We ran GGA-PBEsol on InBP₂ in #160 (under biaxial strain of -1.2% in the (0001) plane) and found that its average DOS within approximately ±0.2 eV of the Fermi level is 0.152 states/eV per atom, its average v_F is 4.059 10⁵ m/s, its E(ε) − E(0) is 2.331 meV per atom and its half-trace of the in-plane stress tensor (compression negative) is -1.528 GPa. When Al₁₀WTi in #149 is calculated with GGA-PBE, the cell volume per atom is 15.8 Å3/atom. We ran GGA-PBEsol on Al₃InAs₂P₂ in #5 and found that its cell length a is 12.63 angstrom, its length of lattice vector b is 5.669 angstrom, its c-axis length is 5.670 angstrom, its crystal density is 3.722 g/cm³, its mean NN distance is 2.412 angstrom and its lattice angle β of the conventional cell is 116.5 degrees. We ran GGA-PBEsol on Au₂RbKO₄ in #38 ((001) in-plane biaxial strain of -3%, no out-of-plane cell relaxation) and found that its minimum first-shell distance around Rb is 2.676 angstrom and its longest Rb bond length in the first coordination shell is 2.827 angstrom.